Q: What does r2SCAN give for rock-salt strontium oxide (space group Fm-3m)?
A: The temperature of fusion (T_fus) is 2689 K, the ν_VRH is 0.236, the polycrystalline longitudinal elastic wave velocity vl is 5.902 km/s, the aggregate shear-wave velocity VS is 3.469 km/s and the Debye temperature derived from elastic moduli is 442.8 K.
In the lab, it shows a melting point of 2599 °C, or 2872 K (in air, solar furnace cooling curve), a Poisson's ratio of 0.21, a longitudinal speed of sound of 5.817 km/s (rock salt, single crystal, 298 K, Hill average from single-crystal constants, ultrasonic pulse), a transverse speed of sound of 3.423 km/s (rock salt, single crystal, 298 K, Hill average from single-crystal constants, ultrasonic pulse) and a Debye temperature of 438.1 K (rock salt, 298 K, from elastic constants, Hill average of single-crystal elastic constants, ultrasonic pulse).